Calculated properties

We ran r2SCAN+rVV10 on Ba2PbHfO6 (P4/mmm) (remark: doubtful: it includes the strain energy of another functional's geometry) and found that its energy of formation is -2.93 eV/atom.
When Mo3WTe8 (Pmm2) is calculated with rev-vdW-DF2, the energy of formation is -0.20 eV/atom.
When TaPt3Se8 (P2/m) is calculated with r2SCAN+rVV10 (remark: doubtful: it includes the strain energy of another functional's geometry), the energy of formation is -0.49 eV/atom.
We ran SevenNet-0 (machine-learned potential) on Fe6NbGe6 (P6/mmm) and found that its energy of formation is -0.21 eV/atom.
We ran optB88-vdW on SnHfSr2O6 (I4/m) and found that its energy of formation is -3.16 eV/atom.
When Nb2Ti3N5 (R-3m) is calculated with DFT-LDA, the energy of formation is -1.89 eV/atom.
When Al2SeS (P-6m2) is calculated with r2SCAN meta-GGA (remark: doubtful: it includes the strain energy of another functional's geometry), the energy of formation is -0.92 eV/atom.
We ran DFT (PBEsol) on SnSi2 (Cm) and found that its energy of formation is 0.14 eV/atom.
When Ni6FeMn (Cmmm) is calculated with r2SCAN meta-GGA, the energy of formation is -0.18 eV/atom.
We ran r2SCAN meta-GGA on PdCd (Pm-3m) and found that its energy of formation is -0.45 eV/atom.
We ran MACE-MPA-0 (machine-learned potential) on Ni2HfSrSb2 (R3m) and found that its energy of formation is -0.66 eV/atom.
When YSc2InN4 (R3m) is calculated with DFT (PBEsol) (remark: doubtful: it includes the strain energy of another functional's geometry), the energy of formation is -1.43 eV/atom.
We ran DFT-LDA on MoTa4C5 (R-3m) (remark: doubtful: it includes the strain energy of another functional's geometry) and found that its energy of formation is -0.52 eV/atom.
When Sc3GaN4 (P-6m2) is calculated with SevenNet-l3i5 (machine-learned potential), the energy of formation is -1.40 eV/atom.
When Ga4InAs5 (R3m) is calculated with DFT (PBEsol), the energy of formation is -0.26 eV/atom.
When In3Ag6Au5 (P3m1) is calculated with DFT (PBEsol), the energy of formation is 0.01 eV/atom.
When Zn3Sb2S2Cl8 (C2/m) is calculated with DFT (PBEsol), the energy of formation is -0.83 eV/atom.
We ran DFT (PBEsol) on CdHg2STe2 (Imm2) and found that its energy of formation is -0.24 eV/atom.
When VGeGa (Fdd2) is calculated with AM05, the energy of formation is -0.25 eV/atom.
We ran PBE+D3(BJ) on a sheet of In6GeSSe4 (remark: doubtful: a label or description may not fit the structure that was computed) and found that its energy of formation is -0.26 eV/atom.
We ran vdW-DF on WV2TaCN3 (P3m1) (remark: doubtful: it includes the strain energy of another functional's geometry) and found that its energy of formation is -0.78 eV/atom.
When Mo2Ti2S3Se5 (P3m1) is calculated with PBE+D3(BJ), the energy of formation is -0.94 eV/atom.
When AlGa7N3As5 (Cm) is calculated with WC, the energy of formation is -0.26 eV/atom.
When PbGeO2 (P4/nmm) is calculated with SevenNet-l3i5 (machine-learned potential) (remark: doubtful: it includes the strain energy of another functional's geometry), the energy of formation is -1.04 eV/atom.
As measured, PdAl (phase not stated) has a formation enthalpy of -185 kJ/mol, or -0.958 eV/atom. When B2 PdAl (Pm-3m) is calculated with DFT (PBEsol), the energy of formation is -0.90 eV/atom.
When Al2Ni2CoTi (Amm2) is calculated with r2SCAN+rVV10 (remark: doubtful: it includes the strain energy of another functional's geometry), the energy of formation is -0.44 eV/atom.
When WCuPb2O6 (I4/m) is calculated with DFT (PBE) (remark: doubtful: it includes the strain energy of another functional's geometry), the energy of formation is -1.39 eV/atom.
We ran DFT (PBE) on Mn9SmMg2 (P63/mmc) and found that its energy of formation is 0.17 eV/atom.
We ran DFT (PBE) on NiCoSi (F-43m) and found that its energy of formation is -0.05 eV/atom.
When CrVN2 (P63/mmc) is calculated with PET-OMat-S (machine-learned potential), the energy of formation is -0.90 eV/atom.
When NaBiS2 (sodium bismuth disulfide) (P4/mmm) is calculated with PBE+D3(BJ), the energy of formation is -0.80 eV/atom.
We ran PET-OMAD-S (machine-learned potential) on Pb2CGe (P3m1) and found that its energy of formation is 1.03 eV/atom.